We ran DFT (r2SCAN) on YPt2Au3 (space group #44) (remark: 35% if the elements aren't told apart) and found that its relative area of the most exposed facet family in the Wulff construction is 29 %.
When HgIn4Te2Se (space group #10) is calculated with r²SCAN+rVV10 (remark: 57% if the elements aren't told apart), the relative area of the most exposed facet family in the Wulff construction is 39 %.
When LiNb5Ru6 (space group Immm) is calculated with DFT (r2SCAN) (remark: 48% if the elements aren't told apart), the relative area of the most exposed facet family in the Wulff construction is 25 %.
We ran DFT (r2SCAN) on Nb2Te3 (space group #12) and found that its relative area of the most exposed facet family in the Wulff construction is 80 %, its equilibrium morphology flatness is 8.38 and its Wulff shape elongation is 1.05.
When YZr3N4 (space group #65) is calculated with DFT (r2SCAN) (remark: 100% if the elements aren't told apart), the relative area of the most exposed facet family in the Wulff construction is 66 %.
We ran DFT (r2SCAN) on UCoNi (space group #74) (remark: 68% if the elements aren't told apart) and found that its relative area of the most exposed facet family in the Wulff construction is 28 %.
When Gd2HfN3 (space group C2/m) is calculated with DFT (r2SCAN) (remark: 98% if the elements aren't told apart), the relative area of the most exposed facet family in the Wulff construction is 66 %.
When Ta5W4 (space group #139) is calculated with DFT (r2SCAN) (remark: 61% if the elements aren't told apart), the relative area of the most exposed facet family in the Wulff construction is 36.9 %.